Computed values

compound  symmetry  case  theory  density of electronic states g(E) within roughly 0.4 eV on either side of the Fermi level [states/eV per atom]
La-Pt-Au-Sn compound La2Pt4AuSn3  No. 115  H_i[0] center, 30-atom cell  HISS  0.441